Within r2SCAN, intermetallic SrCd₂Au₂Al₂ in R3̄m is found to have a mass per unit volume of 8.045 g/cm³, a mean nearest-neighbour (NN) spacing of 2.788 Å, an a-axis lattice constant of 4.435 Å, a unit-cell edge length c of 27.64 Å and a mean Cd-site bond distance (CN = 10) of 2.977 Å.
the manganese iron silicide Mn₄Fe₅Si₃ in Imm2 was studied in r2SCAN, where its mass per unit volume equals 6.749 g/cm³, its mean nearest-neighbour (NN) spacing equals 2.474 Å, its a-axis lattice constant equals 4.071 Å, its b-axis length equals 12.21 Å, its unit-cell edge length c equals 5.772 Å and its mean Mn-site bond distance (CN = 8) equals 2.503 Å.
Within PBEsol, LaAlP₂O₆ in R3̄m is found to have a mass per unit volume of 4.707 g/cm³, a mean nearest-neighbour (NN) spacing of 1.759 Å, an a-axis lattice constant of 5.075 Å, a unit-cell edge length c of 15.36 Å and a mean P-site bond distance (CN = 3) of 1.600 Å.
Within r2SCAN, intermetallic W₃Co₂Cu₃ in P6̄2m is found to have a mass per unit volume of 13.44 g/cm³, a mean nearest-neighbour (NN) spacing of 2.522 Å, an a-axis lattice constant of 6.826 Å, a unit-cell edge length c of 2.633 Å and a mean W-site bond distance (CN = 12) of 2.642 Å.
the gadolinium fluoride GdF₃ in P6₃/mmc was studied in PBEsol, where its mass per unit volume equals 7.456 g/cm³, its mean nearest-neighbour (NN) spacing equals 2.296 Å, its a-axis lattice constant equals 3.962 Å, its unit-cell edge length c equals 7.018 Å and its mean Gd-site bond distance (CN = 11) equals 2.453 Å. In experiments on GdF3 (Pnma), the density is 7 g/cm³ (293 K).
intermetallic MoMnOsZn in F4̄3m was studied in PBEsol, where its mass per unit volume equals 12.62 g/cm³, its mean nearest-neighbour (NN) spacing equals 2.590 Å, its a-axis lattice constant equals 5.981 Å and its mean Os-site bond distance (CN = 8) equals 2.590 Å.
the aluminum oxide Al₂O₃ in C2/m was studied in r2SCAN, where its mass per unit volume equals 3.748 g/cm³, its mean nearest-neighbour (NN) spacing equals 1.802 Å, its a-axis lattice constant equals 13.72 Å, its b-axis length equals 2.895 Å, its unit-cell edge length c equals 7.151 Å and its cell angle beta (conventional cell) equals 107.3 degrees. As measured, Al2O3 (phase not stated) has a density of 4 g/cm³ (fibre).
Pb2SSe in R-3m was studied in r2SCAN, where its mass per unit volume equals 7.780 g/cm³, its mean nearest-neighbour (NN) spacing equals 3.020 Å, its a-axis lattice constant equals 4.297 Å, its unit-cell edge length c equals 21.04 Å and its shortest distance between lead and a neighbouring atom equals 3.001 Å.
Within r2SCAN, intermetallic Pd₃Al in Pm3̄m is found to have a mass per unit volume of 9.881 g/cm³, a mean nearest-neighbour (NN) spacing of 2.740 Å, an a-axis lattice constant of 3.875 Å and a mean Al-site bond distance (CN = 12) of 2.740 Å.
intermetallic Ag₁₂Bi₃Sn in P4/mmm was studied in r2SCAN, where its mass per unit volume equals 10.57 g/cm³, its mean nearest-neighbour (NN) spacing equals 3.015 Å and its mean Bi-site bond distance (CN = 12) equals 3.068 Å.
C₆H₁₂O₆Re₂S₂ in P1̄ (at p = 8 GPa) was studied in r2SCAN+rVV10, where its mass per unit volume equals 4.368 g/cm³, its mean nearest-neighbour (NN) spacing equals 1.294 Å, its shortest C–neighbor distance in the first coordination shell equals 1.080 Å, its longest center-to-vertex distance in the C coordination polyhedron equals 1.087 Å and its change in cell volume equals -23.21 %.
Within r2SCAN, intermetallic Nb₃Pt₅ in P4/mmm is found to have a mass per unit volume of 16.29 g/cm³, a mean nearest-neighbour (NN) spacing of 2.785 Å, an a-axis lattice constant of 2.819 Å, a unit-cell edge length c of 16.09 Å and a mean Nb-site bond distance (CN = 12) of 2.810 Å.
Within r2SCAN+D3(BJ), the barium lithium phosphide BaLi₄P₂ in Cmmm is found to have a mass per unit volume of 2.643 g/cm³, a mean nearest-neighbour (NN) spacing of 2.500 Å, an a-axis lattice constant of 4.281 Å, a b-axis length of 15.51 Å, a unit-cell edge length c of 4.297 Å and a mean Ba-site bond distance (CN = 16) of 3.620 Å.
Within r2SCAN, Hf₃PAs in Cmcm is found to have a mass per unit volume of 10.97 g/cm³, a mean nearest-neighbour (NN) spacing of 2.573 Å, an a-axis lattice constant of 3.551 Å, a b-axis length of 12.16 Å, a unit-cell edge length c of 8.990 Å and a mean As-site bond distance (CN = 6) of 2.600 Å.
Within PBEsol, intermetallic PdFe₁₅ in Pm3̄m is found to have a mass per unit volume of 8.570 g/cm³, a mean nearest-neighbour (NN) spacing of 2.432 Å, an a-axis lattice constant of 5.677 Å and a mean Pd-site bond distance (CN = 8) of 2.511 Å.
Within r2SCAN, HgSbTe2 in Amm2 is found to have a mass per unit volume of 7.981 g/cm³, a mean nearest-neighbour (NN) spacing of 3.012 Å, an a-axis lattice constant of 4.313 Å, a b-axis length of 6.234 Å, a unit-cell edge length c of 8.940 Å and a mean Hg-site bond distance (CN = 6) of 3.090 Å.
LaSnO2Br in Cm was studied in PBEsol, where its mass per unit volume equals 6.005 g/cm³, its mean nearest-neighbour (NN) spacing equals 2.462 Å, its a-axis lattice constant equals 12.81 Å, its b-axis length equals 5.677 Å, its unit-cell edge length c equals 10.51 Å and its cell angle beta (conventional cell) equals 126.6 degrees.
intermetallic PtLi₅ in C2/m was studied in r2SCAN, where its mass per unit volume equals 3.925 g/cm³, its mean nearest-neighbour (NN) spacing equals 2.635 Å, its a-axis lattice constant equals 8.998 Å, its b-axis length equals 2.845 Å, its unit-cell edge length c equals 8.344 Å and its cell angle beta (conventional cell) equals 114.4 degrees.
intermetallic Ir₅Ni₄ in I4/mmm was studied in r2SCAN, where its mass per unit volume equals 17.05 g/cm³, its mean nearest-neighbour (NN) spacing equals 2.603 Å, its a-axis lattice constant equals 7.871 Å, its unit-cell edge length c equals 3.760 Å and its mean Ir-site bond distance (CN = 12) equals 2.641 Å.
Within HSE06, the calcium bismuth tantalum oxide Ca₂BiTaO₆ in Fm3̄m is found to have a mass per unit volume of 6.255 g/cm³, a mean nearest-neighbour (NN) spacing of 2.198 Å, an a-axis lattice constant of 8.440 Å and a mean Ca-site bond distance (CN = 12) of 2.987 Å.
Within PBEsol, the platinum palladium silicide PtPdSi₂ in R3m is found to have a mass per unit volume of 10.42 g/cm³, a mean nearest-neighbour (NN) spacing of 2.532 Å, an a-axis lattice constant of 2.925 Å, a unit-cell edge length c of 23.09 Å and a shortest distance between platinum and a neighbouring atom of 2.508 Å.
Within r2SCAN, Ga6NAs5 in P3m1 is found to have a mass per unit volume of 5.357 g/cm³, a mean nearest-neighbour (NN) spacing of 2.326 Å, an a-axis lattice constant of 3.897 Å, a unit-cell edge length c of 19.02 Å and a mean As-site bond distance (CN = 4) of 2.421 Å.
2H-LiTaSe₂ was studied in PBEsol, where its mass per unit volume equals 8.175 g/cm³, its mean nearest-neighbour (NN) spacing equals 2.608 Å, its a-axis lattice constant equals 3.463 Å, its unit-cell edge length c equals 13.53 Å and its mean Se-site bond distance (CN = 6) equals 2.619 Å.
Within r2SCAN, the tin lead silicide Sn₅Pb₃Si₂ in Imm2 is found to have a mass per unit volume of 6.270 g/cm³, a mean nearest-neighbour (NN) spacing of 2.752 Å, an a-axis lattice constant of 4.519 Å, a b-axis length of 4.560 Å, a unit-cell edge length c of 32.68 Å and a mean Pb-site bond distance (CN = 4) of 2.877 Å.
Within r2SCAN, intermetallic TaMo₃Pt₂Co₂ in Fmm2 is found to have a mass per unit volume of 14.22 g/cm³, a mean nearest-neighbour (NN) spacing of 2.600 Å, an a-axis lattice constant of 5.407 Å, a b-axis length of 7.802 Å, a unit-cell edge length c of 10.81 Å and a mean Pt-site bond distance (CN = 12) of 2.749 Å.
MgPd5Cd2 in I4/mmm was studied in r2SCAN, where its mass per unit volume equals 10.09 g/cm³, its mean nearest-neighbour (NN) spacing equals 2.753 Å, its a-axis lattice constant equals 4.274 Å, its unit-cell edge length c equals 14.07 Å and its mean Cd-site bond distance (CN = 12) equals 2.871 Å.
Within r2SCAN+D3(BJ), SrCaP4O8 in Cm is found to have a mass per unit volume of 2.905 g/cm³, a mean nearest-neighbour (NN) spacing of 1.709 Å, an a-axis lattice constant of 16.68 Å, a b-axis length of 4.093 Å, a unit-cell edge length c of 6.376 Å and a cell angle beta (conventional cell) of 94.63 degrees.
the tungsten oxide WO₃ in R3̄c was studied in r2SCAN, where its mass per unit volume equals 7.322 g/cm³, its mean nearest-neighbour (NN) spacing equals 1.906 Å, its a-axis lattice constant equals 5.254 Å, its unit-cell edge length c equals 13.19 Å and its mean W-site bond distance (CN = 6) equals 1.906 Å. Measurements on WO3 (P21/c) find a density of 7.16 g/cm³ (crystalline, approximate).
Within r2SCAN, the tantalum tungsten silicide TaWSi₂ in R3̄m is found to have a mass per unit volume of 10.76 g/cm³, a mean nearest-neighbour (NN) spacing of 2.516 Å, an a-axis lattice constant of 3.594 Å, a unit-cell edge length c of 17.42 Å and a mean W-site bond distance (CN = 6) of 2.499 Å.
the palladium ruthenium silicide PdRuSi₂ in P4mm was studied in r2SCAN, where its mass per unit volume equals 8.028 g/cm³, its mean nearest-neighbour (NN) spacing equals 2.446 Å, its a-axis lattice constant equals 3.212 Å, its unit-cell edge length c equals 5.285 Å and its mean Ru-site bond distance (CN = 10) equals 2.697 Å.
Within r2SCAN, BiAuF6 in Fm-3m is found to have a mass per unit volume of 5.317 g/cm³, a mean nearest-neighbour (NN) spacing of 2.145 Å, an a-axis lattice constant of 8.660 Å and a mean Bi-site bond distance (CN = 6) of 2.192 Å.
the strontium lead tungsten sulfide SrPbW₂S₈ in I4̄ was studied in HSE06, where its mass per unit volume equals 4.859 g/cm³, its mean nearest-neighbour (NN) spacing equals 2.329 Å, its a-axis lattice constant equals 6.288 Å, its unit-cell edge length c equals 15.88 Å and its average distance from the S site to its first coordination shell equals 2.187 Å.